Computed values

crystal & space group & theory & result \\
\hline
orthorhombic Cs$_{2}$LiMnO$_{4}$ & Cmc2$_{1}$, #36 & r2SCAN+U & rms displacement at 298 K (Cs, a) 0.127 Å; rms displacement at 298 K (Cs, b) 0.145 Å; rms displacement at 298 K (Cs, c) 0.140 Å; rms displacement at 298 K (Li, a) 0.125 Å; rms displacement at 298 K (Li, b) 0.140 Å; rms displacement at 298 K (Li, c) 0.126 Å \\
trirutile iron tellurate & - & r2SCAN+U & rms displacement at 298 K (Fe, c) 0.055 Å; rms displacement at 298 K (Fe, perpendicular to c) 0.066 Å; rms displacement at 298 K (Te, c) 0.046 Å; rms displacement at 298 K (Te, perpendicular to c) 0.051 Å; rms displacement at 298 K (O, c) 0.064 Å; rms displacement at 298 K (O, perpendicular to c) 0.076 Å \\
α-strontium pyrovanadate & P$\bar{1}$, #2 & r²SCAN & rms displacement at 298 K (O, a) 0.116 Å; rms displacement at 298 K (O, b) 0.116 Å; rms displacement at 298 K (O, c) 0.112 Å \\
orthorhombic K$_{2}$HgCl$_{4}$·H$_{2}$O & Pbam, #55 & r²SCAN & rms displacement at 298 K (K, a) 0.165 Å; rms displacement at 298 K (K, b) 0.161 Å; rms displacement at 298 K (K, c) 0.180 Å; rms displacement at 298 K (Hg, a) 0.195 Å; rms displacement at 298 K (Hg, b) 0.146 Å; rms displacement at 298 K (Hg, c) 0.218 Å \\
orthorhombic calcium selenate (CaSeO$_{4}$) & Cmce, #64 & r²SCAN & rms displacement at 298 K (O, a) 0.118 Å; rms displacement at 298 K (O, b) 0.117 Å; rms displacement at 298 K (O, c) 0.097 Å \\
trigonal Sr$_{2}$CaTe$_{3}$ & P$\bar{3}$m1, #164 & r2SCAN+rVV10 & rms displacement at 298 K (Sr, c) 0.108 Å; rms displacement at 298 K (Sr, perpendicular to c) 0.105 Å; rms displacement at 298 K (Ca, c) 0.110 Å; rms displacement at 298 K (Ca, perpendicular to c) 0.111 Å; rms displacement at 298 K (Te, c) 0.103 Å; rms displacement at 298 K (Te, perpendicular to c) 0.103 Å \\
monoclinic CaLa$_{2}$HfO$_{6}$ & P2$_{1}$/c, #14 & r²SCAN & rms displacement at 298 K (Hf, a) 0.061 Å; rms displacement at 298 K (Hf, b) 0.061 Å; rms displacement at 298 K (Hf, c) 0.063 Å; rms displacement at 298 K (O, a) 0.092 Å; rms displacement at 298 K (O, b) 0.091 Å; rms displacement at 298 K (O, c) 0.099 Å \\
monoclinic Ga$_{2}$V$_{2}$O$_{7}$ & C2/c, #15 & r2SCAN+U & rms displacement at 298 K (Ga, a) 0.087 Å; rms displacement at 298 K (Ga, b) 0.075 Å; rms displacement at 298 K (Ga, c) 0.083 Å; rms displacement at 298 K (V, a) 0.082 Å; rms displacement at 298 K (V, b) 0.080 Å; rms displacement at 298 K (V, c) 0.083 Å \\
trigonal CsRbTeSe & P3m1, #156 & r2SCAN+rVV10 & rms displacement at 298 K (Cs, c) 0.188 Å; rms displacement at 298 K (Cs, perpendicular to c) 0.167 Å; rms displacement at 298 K (Rb, c) 0.228 Å; rms displacement at 298 K (Rb, perpendicular to c) 0.161 Å; rms displacement at 298 K (Te, c) 0.163 Å; rms displacement at 298 K (Te, perpendicular to c) 0.183 Å \\
monoclinic Mn(H$_{2}$PO$_{4}$)$_{2}$·2H$_{2}$O & P2$_{1}$/c, #14 & r2SCAN+U+rVV10 & rms displacement at 298 K (P, a) 0.104 Å; rms displacement at 298 K (P, b) 0.095 Å; rms displacement at 298 K (P, c) 0.085 Å; rms displacement at 298 K (O, a) 0.129 Å; rms displacement at 298 K (O, b) 0.129 Å; rms displacement at 298 K (O, c) 0.117 Å \\
rhombohedral LiSr$_{3}$NbO$_{6}$ & R$\bar{3}$c, #167 & r²SCAN & rms displacement at 298 K (O, c) 0.110 Å; rms displacement at 298 K (O, perpendicular to c) 0.104 Å \\
hexagonal La$_{3}$CdAlS$_{7}$ & P6$_{3}$, #173 & r²SCAN & rms displacement at 298 K (S, c) 0.100 Å; rms displacement at 298 K (S, perpendicular to c) 0.095 Å \\
high-temperature barium metasilicate & - & r²SCAN & rms displacement at 298 K (Ba, a) 0.091 Å; rms displacement at 298 K (Ba, b) 0.102 Å; rms displacement at 298 K (Ba, c) 0.111 Å; rms displacement at 298 K (Si, a) 0.075 Å; rms displacement at 298 K (Si, b) 0.085 Å; rms displacement at 298 K (Si, c) 0.086 Å \\
AlMnAg$_{2}$Se$_{4}$ & I-4, No. 82 & r2SCAN+rVV10 & rms displacement at 298 K (Se, c) 0.149 Å; rms displacement at 298 K (Se, perpendicular to c) 0.141 Å \\
orthorhombic Cs$_{2}$Au$_{2}$TiTe$_{4}$ & C222, #21 & r2SCAN+rVV10 & rms displacement at 298 K (Cs, a) 0.153 Å; rms displacement at 298 K (Cs, b) 0.165 Å; rms displacement at 298 K (Cs, c) 0.145 Å; rms displacement at 298 K (Au, a) 0.143 Å; rms displacement at 298 K (Au, b) 0.183 Å; rms displacement at 298 K (Au, c) 0.142 Å \\
Sr6TeSe5 & C2/m & r2SCAN+rVV10 & rms displacement at 298 K (Se, a) 0.099 Å; rms displacement at 298 K (Se, b) 0.098 Å; rms displacement at 298 K (Se, c) 0.099 Å \\
orthorhombic MgB$_{2}$C$_{2}$ & Pnnm, #58 & r²SCAN & rms displacement at 298 K (C, a) 0.052 Å; rms displacement at 298 K (C, b) 0.080 Å; rms displacement at 298 K (C, c) 0.050 Å \\
monoclinic potassium cobalt formate (KCo(HCO$_{2}$)$_{3}$) & C2/c, #15 & r2SCAN+U & rms displacement at 298 K (K, a) 0.140 Å; rms displacement at 298 K (K, b) 0.123 Å; rms displacement at 298 K (K, c) 0.153 Å; rms displacement at 298 K (Co, a) 0.108 Å; rms displacement at 298 K (Co, b) 0.103 Å; rms displacement at 298 K (Co, c) 0.112 Å \\
monoclinic sodium yttrium oxide (NaYO$_{2}$) & C2/c, #15 & r²SCAN & rms displacement at 298 K (O, a) 0.077 Å; rms displacement at 298 K (O, b) 0.076 Å; rms displacement at 298 K (O, c) 0.079 Å \\
MgCu$_{2}$SiTe$_{4}$ & I-42m, No. 121 & r2SCAN+rVV10 & rms displacement at 298 K (Cu, c) 0.139 Å; rms displacement at 298 K (Cu, perpendicular to c) 0.133 Å; rms displacement at 298 K (Mg, c) 0.142 Å; rms displacement at 298 K (Mg, perpendicular to c) 0.127 Å; rms displacement at 298 K (Si, c) 0.098 Å; rms displacement at 298 K (Si, perpendicular to c) 0.104 Å \\
orthorhombic YAlC & Cmcm, #63 & r2SCAN+rVV10 & rms displacement at 298 K (C, a) 0.062 Å; rms displacement at 298 K (C, b) 0.078 Å; rms displacement at 298 K (C, c) 0.072 Å \\
rhombohedral Bi$_{2}$MgZrO$_{6}$ & R3, #146 & r²SCAN & rms displacement at 298 K (O, c) 0.096 Å; rms displacement at 298 K (O, perpendicular to c) 0.097 Å \\
orthorhombic InSe$_{2}$O$_{5}$F & C222$_{1}$, #20 & r²SCAN & rms displacement at 298 K (O, a) 0.136 Å; rms displacement at 298 K (O, b) 0.126 Å; rms displacement at 298 K (O, c) 0.121 Å; rms displacement at 298 K (F, a) 0.135 Å; rms displacement at 298 K (F, b) 0.139 Å; rms displacement at 298 K (F, c) 0.115 Å \\
Ca5Se4S & Immm & r2SCAN+rVV10 & rms displacement at 298 K (S, a) 0.088 Å; rms displacement at 298 K (S, b) 0.093 Å; rms displacement at 298 K (S, c) 0.089 Å \\